Simulation summary

| Crystal | Symmetry | System | Method | Remark | Result |
|---|---|---|---|---|---|
| 2H-tungsten disulfide | P6$_3$/mmc | - | GFN1-xTB (tight binding) | doubtful: it relaxed to a cell whose proportions differ from the given one's by over 8% | elastic constant C33 81.80 GPa; elastic constant C44 12.33 GPa; Poisson's ratio (Hill average) 0.256 |
| monoclinic N$_2$NbTi | C2/m | - | PET-OMAD-S (machine-learned potential) | - | shear modulus (Hill average) 123.6 GPa; Young's modulus (Hill average) 322.8 GPa |
| monoclinic AlInN$_6$Sc$_4$ | C2/m | - | PBE | without LO-TO splitting | highest zone-center phonon frequency 662 cm-1 |
| monoclinic B$_8$Cr$_3$V$_9$ | P2/m | - | PBE | - | net magnetic moment 0.00 μB/atom |
| InGa2As3 | P63mc | - | HSE06+D3(BJ) | - | calculated smallest direct gap 0.689 eV |
| orthorhombic Al$_4$AsN$_3$ | Pmm2 | - | PBE | - | volume 12.9 Å³/atom |
| trigonal Al$_2$GaInS$_6$ | P-3m1 | - | PBEsol | - | bulk modulus 85 GPa |
| trigonal CdS$_2$Zn | P3m1 | biaxial ε$_∥$ = +1.2%, (10-10) plane | Stillinger-Weber (force field) | - | volume 22.5 Å³/atom |
| Co$_7$Mo$_6$ μ phase | - | biaxial ε$_∥$ = -0.8%, (0001) plane | PBEsol | - | calculated band gap 0.00 eV |
| orthorhombic BiInMn$_3$Ti$_3$ | Amm2 | - | LDA | - | density of states within about 0.2 eV of the Fermi level 0.934 states/eV per atom; spin polarisation near the Fermi level -3.16 %; largest spin moment on one atom 1.918 μB |
| cubic CaH$_2$ (calcium hydride) | Fm-3m | at 16 GPa | PET-MAD-S 1.6+D3(BJ) (machine-learned potential) | - | enthalpy relative to the P42/mnm structure -300.8 meV/atom |
| monoclinic Br$_3$Cl$_3$Cs$_2$Cu$_2$ | Cm | - | LDA | - | largest spin moment on one atom 0.001 μB |